Simulation summary

Within ωB97X-D3(BJ), the exchange reaction WH3Br2(g) + BH3(g) → WH4Br(g) + BH2Br(g) is found to have an internuclear separation of the reacting W–Br bond in the first reactant of 2.37 Å, a Mayer bond order of the reacting W-Br bond in the first reactant of 1.20, a Hirshfeld atomic charge on tungsten in reactant 1 of 0.35 e, a length of the reacting B–H bond in the second reactant of 1.20 Å, a MBO(B–H) for the reacting bond in the second reactant of 0.98 and a Hirshfeld charge at the B center of the second reactant of 0.18 e.